First-principles data

Within r2SCAN+rVV10, Y2SeF4 (R-3m) is found to have a net magnetization of 0.00 μB per atom. Within DFT (r2SCAN), In3O4 (C2/c, no. 15) is found to have a net magnetization of 0.00 μB per atom. Within r2SCAN+U, Cu4Mn3FeIn8O20 (Pm, no. 6) is found to have a net magnetization of 0.00 μB per atom. Within DFT (r2SCAN), MoMn3C (P4/mmm, no. 123) is found to have a net magnetization of 0.61 μB per atom. Sr8CaAu6O12 (P-421c) was studied in DFT (r2SCAN), where its net magnetization equals 0.00 μB per atom. Within r2SCAN+U+rVV10, Bi2FePdO6 (Pm) is found to have a net magnetization of 0.00 μB per atom. Ta2AsTe2 (R-3m, no. 166) was studied in DFT (PBEsol), where its net magnetization equals 0.00 μB per atom. BaNi2Fe2N4 (P4/nbm) was studied in DFT (r2SCAN) (remark: the magnetic order is undecided), where its net magnetization equals 0.00 μB per atom.